| Compound | Case | Theory | Remark | ΔE_V on doping (host-core aligned) [eV] | Bloch spectral weight of the VB edge [%] | Percentage contribution of hydrogen to the valence band maximum (VBM) [%] | ΔE_CBM (doped minus undoped, host cores aligned) [eV] | Bloch character retained by the conduction band edge [%] | H share of the CB edge [%] |
|---|---|---|---|---|---|---|---|---|---|
| MgZnO2 (Pmc21) with H on 6.25% of the O sites (2.6×10²¹ cm⁻³) | ordered alloy, periodic array of neutral dopants, site beside 2 Mg and 2 Zn, at the undoped r2SCAN lattice, site symmetry m, no spin-orbit coupling | HSE06 on r2SCAN geometries | not checked against measurements; another form is close in energy, and other methods may prefer it | -0.149 | 80 | 0.0 | 0.163 | 91 | 5.7 |